Computed values

LAK on r2SCAN geometries predicts that MgZnO2 (Pmc21) with Ge on 6.25% of the Mg sites (1.3×10²¹ cm⁻³) (ordered alloy, periodic array of neutral dopants, at the undoped r2SCAN lattice, no spin-orbit coupling) (remark: not checked against measurements; the valence band edge is ill-defined) has a calculated mean energy of the Ge s level in the gap (above the valence band edge) of 1.50 eV, a calculated bottom of the Ge s level in the gap (above the valence band edge) of 1.34 eV, a calculated top of the Ge s level in the gap (above the valence band edge) of 1.54 eV, a filling of the Ge s level in the gap of 100 % and a share on Ge of the Ge s level in the gap of 30 %.